First-principles data

Within r2SCAN, MgZn2S3 (P3m1) is found to have a calculated band gap of 2.9 eV. Ru2GeZn (P4/mmm) was studied in HSE06, where its calculated band gap equals 0.0 eV.